With r2SCAN + transition-state theory with a kT/h prefactor, we obtain for normal O site near the interface of an amorphous Al2O3 film on amorphous InGa3Zn2O8 (1.2 Å into the amorphous Al2O3 from interface 1, total charge +1, reaction: O-H → H on another O, sought towards the channel's middle) (remark: one path at one site in one model; the reactants have a lower arrangement; not checked against measurements) a decadic logarithm of the forward rate constant in 1/s, corrected for zero-point energy, at 125 °C of 8.9 and a decadic logarithm of the forward rate constant in 1/s, corrected for zero-point energy, at 400 °C of 10.8. Calculations on a dangling bond on a Si atom with two Si-Ge bonds and one Si-Si bond near the interface of a HfO2/SiO2 gate stack on Si0.75Ge0.25(001) pseudomorphically strained to Si (0.6 Å into the Si0.75Ge0.25 from interface 4, the lower (001) face of Si0.75Ge0.25 against SiO2, total charge 0, reaction: Si-H → bare Si + H on a nearby anion) with HSE06 + transition-state theory with a kT/h prefactor (remark: one path at one site in one model; this method missed its lab check) yield a decadic logarithm of the forward rate constant in 1/s, corrected for zero-point energy, at 125 °C of -16.4 and a decadic logarithm of the forward rate constant in 1/s, corrected for zero-point energy, at 400 °C of -4.2. Calculations on a normal Si–Si bond in the vicinity of the Si(001)-SiO2 interface (model no. 3) (1.6 Å into the Si from interface 1, total charge 0, reaction: Si-Si + H2O → Si-OH + H-Si) with HSE06 + transition-state theory with a kT/h prefactor (remark: one path at one site in one model; may include a change elsewhere in the stack; not checked against measurements) yield a decadic logarithm of the forward rate constant in 1/s, corrected for zero-point energy, at 125 °C of -22.5, a decadic logarithm of the forward rate constant in 1/s, corrected for zero-point energy, at 400 °C of -7.8, a base-10 logarithm of the reverse rate constant (s⁻¹) including zero-point energy at 125 °C of -27.5 and a base-10 logarithm of the reverse rate constant (s⁻¹) including zero-point energy at 400 °C of -10.8. Calculations on a Si dangling bond (backed by three C) near the interface of SiO2 on the polar faces of 4H-SiC (model 2) (0.7 Å into the 4H-SiC from interface 1, the Si face, (0001), of 4H-SiC against SiO2, total charge 0, reaction: Si• + H2 → Si-H + H) with HISS + transition-state theory with a kT/h prefactor (remark: one path at one site in one model; the same calculation in HSE06 missed its lab check) yield a decadic logarithm of the forward rate constant in 1/s, corrected for zero-point energy, at 125 °C of 7.2 and a decadic logarithm of the forward rate constant in 1/s, corrected for zero-point energy, at 400 °C of 9.8.